Simulation summary

r2SCAN predicts that manganese at the Σ9 (114)[1-10] symmetric tilt grain boundary in bcc molybdenum (replacing Mo at the most open boundary site, coverage of one solute atom per 0.84 nm²) (remark: this method missed its lab check) has an E_seg relative to a substitutional site in bulk Mo (negative if bound) of -0.45 eV.